Simulation summary

Compound	System	Functional	Remark	C_Q(¹⁷O) [MHz]
a-InGaZnO4 at a low density of 5.24 g/cm³	O atom (bonded to 2 In and 1 Ga; 2.86 Å from the defect) at an O vacancy (charge 0; the missing O was bonded to 2 Ga and 1 Zn; nearest metals Zn at 1.5 Å, Ga at 1.5 Å, Ga at 2.6 Å, In at 3.3 Å and In at 3.8 Å)	HSE06 on r2SCAN geometries	such values missed their lab check; a learned potential made the glass; includes a lasting rearrangement of the glass; the sign means little, as η is near 1	3.13